DFT results

Formula, Case, Method, Remark, "Orders of magnitude in uptake-rate ratio, TiN(100) over SiO2, at 150 °C", "Orders of magnitude in uptake-rate ratio, TiN(100) over SiO2, at 250 °C"
bare TiN(100) vs. amorphous SiO2 (4.1 OH nm⁻²), "initial uptake of bis(tert-butylimido)bis(dimethylamido)molybdenum after the inhibitor (dimethylamino)trimethylsilane (100 Pa; a full layer wherever it stays), precursor at 10 Pa", transition-state theory on optB88-vdW//r2SCAN+rVV10 (no better than guessing on published processes), "r2SCAN+rVV10 missed its lab check on sticking probabilities; first steps on ideal surfaces, not a film's selectivity; one patch of a glass that a learned potential made; the slab has a lower form; this approach missed its lab check on selectivity; uptake on SiO2 is rough; uptake on TiN(100) may be too high", 26.7, 23.9